corundum-type titanium(III) oxide (space group R-3c); r2SCAN+rVV10; isochoric thermal pressure coefficient γV at 300 K from r²SCAN 4.02 MPa/K